r²SCAN+U run on orthorhombic FeAsO4 [#74] finished: m*_DOS (electrons) = 13 m0, CB effective density of states at 300 K = 1.1e+21 per cm³, E(next same-spin CB) − E(lowest CB) = 0.00 eV, hole effective mass = 3.0 m0, valence band DOS mass = 5.0 m0, effective valence band density of states (300 K) = 2.8e+20 per cm³
r²SCAN+U run on SrMn(CO3)2 [R-3] finished: shear modulus μ = 30.3 GPa, E-modulus = 81.4 GPa, Poisson's ratio σ = 0.34, ρ = 3.59 g/cm^3, bulk modulus = 81.3 GPa, elastic anisotropy (universal index) = 2.5
r²SCAN+rVV10 run on tetragonal CuSnSb2 [#122] finished: mean Bader charge on copper atoms = -0.06 e, mean Bader charge on tin atoms = 0.31 e, mean Bader charge on antimony atoms = -0.12 e
r2SCAN run on triclinic Ag6InGa2 [#2] finished: reflectivity for light of wavelength 450 nm = 71 %, reflectivity for light of wavelength 550 nm = 72 %, reflectivity for light of wavelength 633 nm = 73 %, reflectivity for light of wavelength 650 nm = 74 %